Computed values

With PBEsol, we obtain for triangular 10-atom Ru islands on the (0001) surface of Ru (P63/mmc) (unreconstructed, one layer high on the crystal's own sites, 6×6 cell, one bounded by A steps (square microfacets) and one by B steps (triangular microfacets)) (remark: not checked against measurements; includes the corners and the periodic images) an energy of the A-step island minus the B-step island's of 1246 meV and an energy of the A-step island minus the B-step island's (per atomic spacing of perimeter) of 92.9 meV.